Computed values

PBEsol gives Au3 Pd5 Pt4 (Cm) a K_0 of 224 GPa.
MACE-MPA-0 (machine-learned potential) gives Ca2 Hf1 Sb4 V1 (P2/m) a K_0 of 48 GPa.
PBEsol predicts that Ag1 Au1 In2 (Pm) (remark: doubtful: it relaxed to a cell whose proportions differ from the given one's by over 8%) has a K_0 of 81 GPa.
PBEsol predicts that C2 Ta1 Ti3 (R3̄m) has a K_0 of 172 GPa.
PET-MAD-S 1.6+D3(BJ) (machine-learned potential) gives As1 Rb1 Te2 (R3m) a K_0 of 32 GPa.
PBEsol gives Al1 La1 Pd2 (R3̄m) a K_0 of 93 GPa.
PET-OMat-S (machine-learned potential) gives Ca1 Cu1 Sc1 Te3 (P2₁/m) a K_0 of 37 GPa.
SevenNet-l3i5 (machine-learned potential) gives B1 Ca2 Ir1 (R3m) a K_0 of 36 GPa.